First-principles data

According to r²SCAN+SOC, hexagonal BiNaK2 [No. 194] (remark: doubtful: it includes the strain energy of another functional's geometry) has an energy of formation of -0.52 eV/atom.
At the r²SCAN+rVV10 level, Au substituting for In in Ag9ZnIn2 [P4/mmm] (1 in 4) shows a density of states within about 0.4 eV of the Fermi level of 0.271 states/eV per atom.
At the r²SCAN+SOC level, a substitutional Sb impurity at the Co site in orthorhombic Co2C (dicobalt carbide) [No. 58] (1 in 16) shows a density of states within about 0.4 eV of the Fermi level of 0.786 states/eV per atom.
At the SCAN+rVV10 level, a neutral Ba monovacancy in orthorhombic BaGa2O4 (barium gallate) [No. 40] (42-atom cell) shows a net spin moment of the cell of 2 μB and a largest spin moment on one atom of 0.650 μB.
According to r²SCAN+D3(BJ), a substitutional Cd impurity at the Cu site in 3R β-CuCNS [No. 160] (25% Cd) (remark: doubtful: the moment doesn't fit the electron count, so bands are partly filled on this k-mesh) has a net spin moment of the cell of 0.532 μB and a largest spin moment on one atom of 0.074 μB.
According to DFT (PBEsol), a (100) film of ZrPd2Al5 (about 10 Å thick (on the ordered crystal's own axes)) has a density of states within about 0.2 eV of the Fermi level of 0.381 states/eV per atom.
At the r²SCAN+SOC level, Si substituting for Ga in LaRhPdGa2 [I-4m2] (1 in 10) shows a density of states within about 0.4 eV of the Fermi level of 0.595 states/eV per atom.
At the r2SCAN meta-GGA level, a substitutional Pb impurity at the Ge site (site 2 of 4) in monoclinic CuNiLa2Ge4 [No. 5] (1 in 16) shows a substitution energy of 0.93 eV.
According to SevenNet-l3i5 (machine-learned potential), the cubic IrRuMgGe (110) surface [No. 216] (6.4 Å film) has a surface energy of 1.47 J/m2.
According to DFT (PBEsol), a neutral Nb monovacancy (site 4 of 4) in cubic Nb15Ti [No. 221] (32-atom cell) has a density of states within about 0.4 eV of the Fermi level of 1.305 states/eV per atom.
According to r2SCAN meta-GGA, the orthorhombic WMgCa2N4 (010) surface [No. 31] (12.8 Å film) has an electron affinity of 1.11 eV.
According to r²SCAN+rVV10+SOC, a substitutional Sb impurity at the Sn site in cubic niobium-tin (1 in 8) has a density of states within about 0.4 eV of the Fermi level of 1.068 states/eV per atom.